Calculated properties

Compound, Symmetry, Case, Method, Remark, Result, experimental value
C8H8N2O2, "C2/c, #15", at 3 GPa, evGW0@PBEsol, -, calculated smallest direct gap 4.642 eV, -
CoNi2Ag3Pt6, "Pm, #6", -, PBEsol, -, net moment 0.3 μB/atom, -
Mn2FePd6, "Fmmm, #69", -, WC, not the ground state, density of states within about 0.2 eV of the Fermi level 0.845 states/eV per atom; spin polarisation near the Fermi level -28.18 %; largest spin moment on one atom 3.631 μB, -
VTaGe, I4/mmm, -, r2SCAN-L, -, volume 16 Å³/atom, -
W2AlC, P63/mmc, -, PBEsol, -, density of states within about 0.2 eV of the Fermi level 0.618 states/eV per atom, -
Zr2AgNiCu2In2, P-4m2, -, PET-OMat-S (machine-learned potential), -, elastic constant C44 66.81 GPa; Poisson's ratio (Hill average) 0.330; longitudinal speed of sound in a polycrystal 4.536 km/s; transverse speed of sound in a polycrystal 2.287 km/s; elastic Debye temperature 295.9 K, -
hcp Cr, P63/mmc, -, r2SCAN, -, density 7.455 g/cm³; mean distance to the nearest neighbour 2.447 Å; lattice constant a 2.447 Å; lattice constant c 4.468 Å; shortest distance from Cr to another atom 2.447 Å, Cr (Im-3m): density 7.19 g/cm³ (at STP)
BiAt3, "R-3, #148", -, vdW-DF2, -, bulk modulus 10 GPa, -